Calculated properties

r2SCAN gives La1 O8 Ta2 Y1 [No. 5] a reciprocal of the direction-averaged inverse hole effective mass of 1.986 m_0.
GLLB-SC gives B8 magnesium telluride (under uniaxial strain of +1% in the [1-100] direction) an average electron effective mass of 0.32 m_0.
HSE06 predicts that F2 H4 Ni1 O2 [No. 12] has a highest spin magnetic moment among all atomic sites of 1.718 μB.
r2SCAN gives Ge1 P1 Zr3 [No. 8] (Cm configuration, 50% heteroatomic pairs) an E<sub>form</sub> of -1.0 eV/atom.
r2SCAN predicts that C6 Hf1 Mo2 Ta4 Zr1 [No. 6] (-1.5% equibiaxial strain in (010)) has a lattice constant a of 5.334 angstrom, a cell length b of 3.160 angstrom, a c-axis lattice parameter of 10.29 angstrom, a ρ<sub>calc</sub> of 12.23 g/cc, a mean NN distance of 2.172 angstrom and a shortest Ta–X distance (X in the first shell) of 2.141 angstrom.
SCAN+rVV10 gives C2 Ga2 Ti1 Zr5 [No. 38] a volume of 17 Å3/atom.
OFR2 gives 15R-silicon carbide [No. 160] (under uniaxial strain of -0.8% in the [1-100] direction) a reciprocal of the direction-averaged inverse hole effective mass of 0.713 m_0. In experiments on unstrained SiC (6H, P63mc), the hole mass is 1 m_e (single overall value).
PBEsol gives Cs2Li2ZrSe4 [C222] an E<sub>form</sub> of -1.3 eV/atom.
LDA predicts that boron nitride [No. 42] has a reciprocal of the direction-averaged inverse hole effective mass of 0.893 m_0.
PBEsol predicts that Ge2 Hf2 V1 [No. 127] has an E<sub>form</sub> of -0.6 eV/atom.
MACE-MPA-0 (machine-learned potential) gives lithium aluminum oxide [No. 8] an E − E(I-42d ordering) of 102.6 meV atom⁻¹.
r2SCAN predicts that Ta3Ru3Pd2 [Pmmm] (-1.5% biaxial strain in the (100) plane) has a maximum distance from Ta to its first-shell neighbors of 2.923 angstrom and a (100) out-of-plane strain of 1.456 %.
r2SCAN predicts that Ge1 Pb1 Te6 [No. 123] ((110) in-plane biaxial strain of +2.4%, no out-of-plane cell relaxation) has an electronic DOS in a window of about ±0.2 eV centered on the Fermi energy of 0.395 states/eV per atom and a mean in-plane normal stress in the tension-positive convention of 2.205 GPa.
M05-2X gives double perovskite Ca<sub>2</sub>LaNbO<sub>6</sub> a calculated band gap E<sub>g</sub> of 8.2 eV.
WC predicts that La2ZnSb4 [P-4m2] (on the lattice of Y2ZnSb4) has an electronic DOS in a window of about ±0.2 eV centered on the Fermi energy of 0.346 states/eV per atom.
r2SCAN predicts that La3B2C2N2 [C2/m] has an electronic DOS in a window of about ±0.2 eV centered on the Fermi energy of 0.223 states/eV per atom.